When a Pd-for-Al substitution (Pd_Al) in aluminium nitride (AlN) (charge state -1, S = 1, approximately Cs symmetry) is calculated with HSE06, the sum of Al atomic spin populations is 0.07 electrons, the sum of N atomic spin populations is 0.76 electrons and the sum of Pd atomic spin populations is 1.17 electrons.
We ran r²SCAN on HSE06 geometries on a Mg-for-Al substitution adjacent to a Mg-for-Al substitution (Mg_Al–Mg_Al) in θ-aluminium oxide (#12) (charge 0, spin 1, on the Al site with 6 O at a mean 1.93 Å and the Al site with 6 O at a mean 1.93 Å, about Ci symmetry) and found that its sum of Al atomic spin populations is -0.04 electrons, its sum of Mg atomic spin populations is -0.01 electrons and its sum of O atomic spin populations is 2.04 electrons.